Calculated properties

rock-salt tin selenide, under uniaxial strain of -1.5% in the [111] direction | optPBE-vdW | strain energy per atom 0.934 meV/atom | uniaxial stress (+ tensile, − compressive) -0.693 GPa
CuPN2 (I-42d), +0.75% uniaxial strain along [110] | PBEsol | strain energy per atom 0.421 meV/atom | uniaxial stress (+ tensile, − compressive) 2.044 GPa
Bi1 O2 Y2 (I4/mmm), under uniaxial strain of +4.5% in the [100] direction | HSE06 (remark: doubtful) | strain energy per atom 11.81 meV/atom
Al2 B3 N5 (Imm2), under biaxial strain of -1% in the (001) plane | r2SCAN | strain energy per atom 2.832 meV/atom | mean in-plane stress σ_∥ (positive = tensile) -5.699 GPa
Li1 Na1 S4 Ta2 (P3̄m1), -1.5% biaxial strain parallel to (0001), zero out-of-plane strain | PET-OMAD-S (machine-learned potential) | strain energy per atom 5.711 meV/atom | mean in-plane stress σ_∥ (positive = tensile) -3.843 GPa
cristobalite-type germanium dioxide (P4₁2₁2), under biaxial strain of +1% in the (110) plane | PET-OMAD-S (machine-learned potential) | strain energy per atom 0.342 meV/atom | mean in-plane stress σ_∥ (positive = tensile) 0.389 GPa
Mg2 S1 Te1 (P3m1), under uniaxial strain of -3% in the [0001] direction | r2SCAN | strain energy per atom 4.201 meV/atom | uniaxial stress (+ tensile, − compressive) -1.537 GPa
Au (Fm-3m), +1.5% biaxial strain in the (111) plane | PBEsol (remark: doubtful) | strain energy per atom 2.672 meV/atom
wurtzite gallium nitride (P6₃mc), shear strain of +6.75% between the [11̄00] and [112̄0] directions | Stillinger-Weber (force field) | strain energy per atom 17.36 meV/atom | shear stress τ 7.152 GPa
L10 VIr (P4/mmm), +1% biaxial strain parallel to (100), zero out-of-plane strain | MACE-MPA-0 (machine-learned potential) | strain energy per atom 5.205 meV/atom | mean in-plane stress σ_∥ (positive = tensile) 5.826 GPa
As1 Ga4 In3 P6 (R3m), +3% biaxial strain parallel to (0001), zero out-of-plane strain | GFN1-xTB (tight binding) | strain energy per atom 19.82 meV/atom | mean in-plane stress σ_∥ (positive = tensile) 4.133 GPa
In2GaAl2N5 (R3m), +2% uniaxial strain along [1-100] | r2SCAN | strain energy per atom 3.559 meV/atom | uniaxial stress (+ tensile, − compressive) 4.560 GPa
Heusler ScCo₂Sn, under biaxial strain of +3% in the (001) plane | r2SCAN (remark: doubtful) | strain energy per atom 19.76 meV/atom
Br5 I1 Li2 Te1 (Cm), +2% [100] uniaxial strain, lateral dimensions fixed | rVV10 | strain energy per atom 1.366 meV/atom | uniaxial stress (+ tensile, − compressive) 0.728 GPa
Ga2 In1 P3 (Cmc2₁), +2.4% biaxial strain parallel to (100), zero out-of-plane strain | PET-MAD-S 1.6 (machine-learned potential) | strain energy per atom 13.82 meV/atom | mean in-plane stress σ_∥ (positive = tensile) 3.999 GPa
Au1 Ga6 La1 (P4/mmm), under biaxial strain of -2% in the (100) plane | PBEsol (remark: doubtful) | strain energy per atom 6.713 meV/atom